crystal; symmetry; system; theory; remark; result
C2H2 adsorbed on Ru/Si-terminated CsCl-type RuSi(110) precovered with 14.4 Si per nm²; -; 0.97 nm² cell; rev-vdW-DF2; "the surface itself rearranges; an adsorbed state may be short-lived"; "net Bader charge of the adsorbate -2.41 e; adsorption-induced work function shift Δφ -0.25 eV; maximum harmonic vibrational wavenumber of the adsorbate 2972 cm⁻¹"
the reaction RuCp2(g) + 15/4 Al(CH3)3(g) → RuAl(s) + 11/4 AlCp(g) + 15/2 CH4(g); -; -; CCSD(T) with measured sublimation enthalpies and rev-vdW-DF2's formation energy of the solid; -; ΔH(298 K) of reaction -1.34 eV
fluorinated monoclinic ZrO2(-111), with 18.0 F per nm²; -; "band of the Zr-F stretch of F bonded to two Zr (mixed with the antisymmetric Zr-F stretch of F bonded to three Zr; the lower in wavenumber of 2 such; 3 modes per cell), 1.3 nm² cell"; rev-vdW-DF2; -; d_avg of the bonds involved in the stretching mode 2.084 angstrom
the gas-phase protolysis MoF5 + CH3OH → Mo(CH3O)F4 + HF; -; -; transition-state theory with Eckart tunneling on ωB97M-V//ωB97X-D3(BJ); "this method missed its lab check on rates; overstated, as the saddle lies below the reactants"; "log10(k_∞/k_coll) at 100 °C -2.8; log10(k_∞/k_coll) at 200 °C -3.3; log10(k_∞/k_coll) at 300 °C -3.6; log10(k_∞/k_coll) at 400 °C -3.8"
GaN:As (wurtzite, 4.17% of anion sites substituted); -; stress-free, Ga48N46As2 cell, lowest unconstrained path found for polarization reversal in 48 formula units; PBEsol; not checked against measurements; polarization switching barrier 110.4 meV per formula unit
amorphous SiO2 surface with 1.4 free OH/nm²; -; "etch step (*O)2Si(OH)2 + H2O(g) → (*O)Si(OH)3 + *OH (H2O breaking the Si-O back bond; once the site has reacted with 1 H2O), at the Si that starts bonded to O at 1.61, O at 1.63, O at 1.63 and O at 1.64 Å, whose 1.61 Å bond breaks, 1.45 nm² cell"; transition-state theory on r2SCAN+rVV10; "this method missed its lab check on barriers; one patch of a glass that a learned potential made; one site of one small amorphous model; the surface is metastable, as it has a lower form"; "log₁₀ of the barrier-crossing rate (s⁻¹ per free site) from the gas phase at 250 °C and 1 Torr -6.8; log₁₀ of the barrier-crossing rate (s⁻¹ per free site) from the gas phase at 600 °C and 1 Torr -3.4; log10(k/s⁻¹) for barrier crossing from the adsorbed state at 25 °C -13.6; log10(k/s⁻¹) for barrier crossing from the adsorbed state at 250 °C -2.8; log10(k/s⁻¹) for barrier crossing from the adsorbed state at 600 °C 3.0"
β-Ga2O3; C2/m; C on O's site next to a vacancy of O, on the O site with 3 Ga neighbours at a mean 1.91 Å and the O site with 4 Ga neighbours at a mean 2.01 Å, net spin 0 μB at charge +2 and 1 μB at charge +1, in a metastable form at charge +2; HSE06; "one charge is never the lowest (negative U); such values missed their lab check"; emission FWHM at 0 K for electron capture in charge state +2 0.52 eV
rutile TiO2, clean (110) surface; -; ordered monolayer of the amine C10H6F17N (R-NH2 → RNH2*, R = 1H,1H,2H,2H-perfluorodecyl), 3.49 molecules per nm², 2 per cell; BEEF-vdW on rev-vdW-DF2 geometries; "not checked against measurements; sensitive to the slab's thickness"; ΔE_rxn per molecule (vs uncoated surface + gas, negative if favourable) -1.66 eV
a-InGaZnO (In:Ga:Zn = 2:3:1); -; "O atom (bonded to 2 In, 1 Ga and 1 Zn; 3.05 Å from the defect) at an O vacancy (charge 0; the missing O was bonded to 2 In and 1 Ga; nearest metals Ga at 1.5 Å, In at 2.4 Å, In at 2.5 Å, Zn at 2.9 Å and Ga at 2.9 Å)"; r2SCAN; "not checked against measurements; a learned potential made the glass; with the core hole its sign may differ"; "initial-state ΔBE(O 1s) vs. the O mean in the defect-free film 0.01 eV; change in the atom's initial-state O 1s binding energy on introducing the defect 0.12 eV"
zinc telluride (ZnTe); -; substitutional Ge on the Zn site, in its lowest form at each charge; HSE06; not checked against measurements; "change in charged-state formation energy at E_F = VBM, q = +1, hydrostatic ΔV/V = -1.5% 64 meV; change in charged-state formation energy at E_F = VBM, q = +1, hydrostatic ΔV/V = +1.5% -62 meV; change in defect formation energy at -2% biaxial strain in the (001) plane for charge state +1, with the Fermi level at the VBM 133 meV; change in defect formation energy at +2% biaxial strain in the (001) plane for charge state +1, with the Fermi level at the VBM 16 meV; ΔE^f (q = +1, E_F = E_v, σ ∥ [110], ε = -1%) 66 meV; ΔE^f (q = +1, E_F = E_v, σ ∥ [110], ε = +1%) 4 meV"
La2Hf2O7 in the amorphous state; -; reaction La-O + H2O → La-OH + H-O of one molecule with one La-O bond, at one 2.42 Å bond picked for a low transition state, with the attacked La bonded to 6 O, and the leaving O to 1 Hf and 2 La at angles of 104° and 131° to the bond; r2SCAN+rVV10; "a learned potential made the glass; other bonds change too; the attacked bond doesn't fully break; the energy may include a settling of the glass"; "zero-point energy correction to the transition-state energy relative to the free gas and the empty glass 0.00 eV; ΔZPE of reaction (vs. free molecule + bare glass) 0.10 eV"
clean Re(0001) single-crystal surface; -; ordered monolayer of the thiol C12H26S (R-SH → RS* + ½ H2, R = dodecyl), 4.36 molecules per nm², 2 per cell; optB88-vdW on rev-vdW-DF2 geometries; not checked against measurements; ΔE_rxn per molecule (vs uncoated surface + gas, negative if favourable) -3.32 eV
O segregant at the coincidence interface between Ir(111) and β-Si3N4(0001); -; most stable interstitial site, one solute atom per 1.60 nm², matched at 25:3 surface cells, rotated by 30°, Si3N4 strained by 3.2% and 3.2%; r2SCAN; "not checked against measurements; an idealized interface, with no sites tried inside the Si3N4"; segregation energy relative to a substitutional site in bulk Ir (negative = favorable segregation) -3.64 eV
4H-silicon carbide; -; pair made of substitutional Sc on the Si site and substitutional Mg on the Si site, 4H polytype, charge +1, spin 2, on the hexagonal site of Si and the quasi-cubic site of Si, about Cs symmetry, nucleus: Mg with 4 C at 2.09 to 2.15 Å, part of the defect, 5.08 Å from the atom with the most spin; PBEsol on HSE06 geometries; "the ground state is unsure; not a gapped ground state in this method"; "C_Q(²⁵Mg) 0.12 MHz; integrated spin magnetization in the atom's Voronoi volume 0.131 electrons"
cubic boron nitride; -; substitutional Ni on the B site, charge 0, spin 3/2, about Td symmetry, nucleus: Ni with 4 N at 1.79 Å, part of the defect and with the most spin; r2SCAN on HSE06 geometries; "transition-metal guests' couplings missed their lab check; the orbital term is left out, and may be large"; axial nickel-61 hyperfine coupling constant b (convention A∥ = a + 2b) 0.00 MHz
β-Si3N4 (0001) surface with NH2 and NH densities of 6.0 and 6.0 nm⁻², respectively; -; "reaction Hf-N-H* + TiCl4 → Hf-N-TiCl3* + HCl (next cycle's ligand exchange; following N-H* + HfCl4 → N-HfCl3* + HCl and then N-HfCl3* + NH3 → N-HfCl2(NH2)* + HCl and then N-HfCl2(NH2)* + NH3 → N-HfCl(NH2)2* + HCl and then N-HfCl(NH2)2* + NH3 → N-Hf(NH2)3* + HCl; the grafted Hf is bonded to one N and two NH2 of the surface), 1.50 nm² cell"; r2SCAN+rVV10; "this method missed its lab check on barriers; a higher saddle may lie on the way; a lower path may exist; the saddle covers only a later part of the step; the saddle may be that of another motion"; "reaction barrier referenced to the starting point of the path 1.02 eV; ΔE_TS with reactants at infinite separation as reference -1.23 eV; overall barrier height, largest energy difference between any state and a later, higher one, counting desorption 1.36 eV"